Computed values

Compound	Symmetry	Method	Maximum on-site magnetic moment [μ_B]	μ_0M [T]	Energy by which FM order is favored over the best competing order [meV per magnetic atom]
Sr₂RhO₃	Immm	r2SCAN+rVV10	0.43	0.00	-7